formula & symmetry & method & remark & bulk over shear modulus & longitudinal sound speed [km/s] & transverse sound speed [km/s] & mean sound speed [km/s] & Debye temperature [K] & minimum lattice thermal conductivity [W/(m K)] \\
\hline
NbNiRu & Amm2 & r²SCAN & metallic, and in good metals electrons carry most of the heat & 2.58 & 6.05 & 3.06 & 3.43 & 425 & 1.2 \\